DFT results

Formula & Space group & System & Functional & Result \\
\hline
rock-salt zirconium(III) nitride & Fm-3m & (110) slab, 6.5 Å thin film & SevenNet-0 (machine-learned potential) & surface energy 2.00 J m-2 \\
AlB2-type titanium diboride & P6/mmm & neutral hydrogen at an interstitial site, 24-atom supercell & rSCAN & density of states within about 0.4 eV of the Fermi energy 0.163 states/eV per atom \\